{"formula": "cubic yttria", "sg": "#206", "case": "complex formed by fluorine at the oxygen position and hydrogen at an interstitial site, charge -1, spin 1/2, about C1 symmetry, nucleus: Y with 6 O at 2.25 to 2.38 Å, 3.75 Å from the atom with the most spin", "xc": "PBEsol on HSE06 geometries", "remark": "hardly checked against measurements for such a metal; the orbital term is left out, and may be large; the isotropic part lacks core polarization", "isotropic HFCC of ⁸⁹Y [MHz]": -22.6, "axial component b of the ⁸⁹Y hyperfine tensor (where A∥ = a + 2b) [MHz]": -2.46}
{"formula": "alpha-aluminum oxide", "sg": "#167", "case": "complex formed by germanium at the aluminum position and yttrium at the aluminum position, charge 0, spin 1/2, about C3 symmetry, nucleus: Y with 6 O at 2.07 to 2.27 Å, part of the defect, 2.98 Å from the atom with the most spin", "xc": "DD-PBE0 on HSE06 geometries", "remark": "this charge is never the stable one; the isotropic part lacks core polarization", "isotropic HFCC of ⁸⁹Y [MHz]": 1.96, "axial component b of the ⁸⁹Y hyperfine tensor (where A∥ = a + 2b) [MHz]": -0.10}
{"formula": "A-lanthana", "case": "complex formed by hafnium at the lanthanum position and yttrium at the lanthanum position, charge 0, spin 1/2, about C1 symmetry, nucleus: Y with 5 O at 2.22 to 2.43 Å, part of the defect, 3.58 Å from the atom with the most spin", "xc": "hybrid DFT (HSE06)", "remark": "the isotropic part lacks core polarization", "isotropic HFCC of ⁸⁹Y [MHz]": -0.31, "axial component b of the ⁸⁹Y hyperfine tensor (where A∥ = a + 2b) [MHz]": -1.21}